| compound | symmetry | method | remark | energy of mixing from GaAl2B5N8 and GaIn2B5N8 in the Pm structure [meV/atom] |
|---|---|---|---|---|
| GaAlInB5N8 | Pm | PBE | doubtful: it includes the strain energy of another functional's geometry | 100.0 |